Calculated properties

Compound, Symmetry, Method, Result
Pb4SOSeTe, P2/m, DFT (PBEsol), frequency of the highest optical mode at Γ in the computed cell 219.3 cm⁻¹
Lu2Pd2Pb, P4/mbm, DFT (PBEsol), average DOS within approximately ±0.4 eV of the Fermi level 0.508 states/eV per atom